antipolar orthorhombic (Pbca) Hf0.5Zr0.5O2 with N on 3.12% of the anion sites and compensating vacancies on 1.56% of the O sites, clamped to the polar phase's (111) plane at 0% biaxial strain, in its own lowest orientation, one quasi-random Hf16Zr16O61N2 cell by r²SCAN+rVV10 => effective coordination number of Hf 6.7, mean bond length of Hf 2.135 Å, effective coordination number of Zr 6.8, mean bond length of Zr 2.151 Å, effective coordination number of O 3.4, mean bond length of O 2.142 Å
N,F-codoped monoclinic Hf0.5Zr0.5O2 (P21/c) with N on 3.12% and F on 3.12% of anion sites, stress-free, one quasi-random Hf16Zr16O60N2F2 cell by r²SCAN+rVV10 => effective coordination number of Hf 6.7, mean bond length of Hf 2.129 Å, effective coordination number of Zr 6.7, mean bond length of Zr 2.144 Å, effective coordination number of O 3.4, mean bond length of O 2.135 Å